Simulation summary

r2SCAN+rVV10 shifted to the HSE06 gap run on rubidium copper trichloride (space group No. 15) finished: calculated offset of the absorption onset above the band gap = 0.04 eV, absorption threshold for vertical transitions at α = 10 μm⁻¹ = 3.00 eV, direct absorption coefficient at 589 nm = 0.00 per μm, photovoltaic efficiency limit of a 0.5 μm film from direct optical transitions = 8.2 %
r2SCAN+rVV10 run on K3ReS4 (space group Cmc21) finished: heat of formation = -1.03 eV atom⁻¹